Calculated properties

HgBr2 (mercuric bromide) [Cmc2_1] by r²SCAN+D3(BJ) (remark: without LO-TO splitting) -> top zone-centre optical mode 235 cm-1
TaFeNi2 [Amm2] by EAM (force field) (remark: without LO-TO splitting) -> top zone-centre optical mode 284 cm-1
Ga2AlNAs2 [P-3m1] by PET-OMAD-S (machine-learned potential) (remark: without LO-TO splitting) -> top zone-centre optical mode 270 cm-1
Cs2RbRhO6 [Fm-3m] by PET-OMat-S (machine-learned potential) (remark: without LO-TO splitting) -> top zone-centre optical mode 630 cm-1
C28H22O2S4 [P21/c] by rVV10 (remark: without LO-TO splitting) -> top zone-centre optical mode 3158 cm-1
NpP (neptunium monophosphide) [Pm-3m] by rVV10 (remark: without LO-TO splitting) -> top zone-centre optical mode 178 cm-1
CrPtGa [P3m1] by PBEsol (remark: doubtful; without LO-TO splitting) -> top zone-centre optical mode 258 cm-1
Cs2CuIrI6 [Fm-3m] by MACE-MPA-0 (machine-learned potential) (remark: without LO-TO splitting) -> top zone-centre optical mode 132 cm-1